LiBiO3 (space group R-3c)
functional: DFT (LDA)
computed band-gap energy: 0.4 eV
measured: LiBiO3 (Pccn): optical gap 1.7 eV (diffuse reflectance)